Simulation summary

compound; symmetry; case; functional; remark; result
trigonal ScSiTe3; P-31m, no. 162; -; N12; doubtful; "direction-averaged optical dielectric constant 10.80; direction-averaged n(0) 3.286"
monoclinic BrClTh; P2_1/m, no. 11; 2D sheet, 2-layer stack; rVV10; -; density of states N(E) averaged over approximately EF ± 0.2 eV 0.499 states/eV per atom
Nb4IrRhAl6; P-3m1; -; r²SCAN; -; ΔHf -0.70 eV atom⁻¹
orthorhombic Cd6S7Zn; F222, no. 22; Hg_Cd defect (site 1 of 3), substituted fraction x = 1/12; HSE06; -; energy of substitution 1.08 eV